- Zr2TiGeO8 (Cm), +2% isotropic strain within the (100) plane: DFT (PBEsol) average electron effective mass 1.34 m₀
- perovskite cadmium metastannate: PBE+D3(BJ) average electron effective mass 0.16 m₀
- Ruddlesden-Popper strontium orthotitanate: DFT (PBEsol) (remark: doubtful) average electron effective mass 0.59 m₀
- wurtzite CdTe (P63mc): DFT (PBE) average electron effective mass 0.05 m₀ [experiment: CdTe (zincblende, F-43m): electron mass = 0.096 m_e (298 K)]
- LaBiLu2O6 (P-3m1): vdW-DF2 average electron effective mass 0.53 m₀
- In3AlGa2Se6, two-dimensional crystal: GLLB-SC average electron effective mass 0.21 m₀
- Hg2Zn3S4Se (Imm2), strained +4.5% in shear between [100] and [010]: DFT (PBE) average electron effective mass 0.06 m₀
- Ga2AlBAs4 (Pm): MS2 average electron effective mass 0.21 m₀